Calculated properties

crystal	system	functional	remark	shortest bond from adsorbate C to surface Hf [Å]	shortest bond from adsorbate Al to surface F [Å]	largest change in Al-C bond length on adsorption [Å]	largest change in C-C bond length on adsorption [Å]
AlEt3 adsorbed on fluorinated monoclinic HfO2(-111), with 18.3 F per nm²	coverage 0.76 × 10¹⁴ cm⁻², molecular state	r²SCAN+rVV10	partly dissociated, with a bond stretched by over 18%; the surface is metastable, as it has a lower form; a bond of the surface opens	2.32	1.83	0.431	-0.010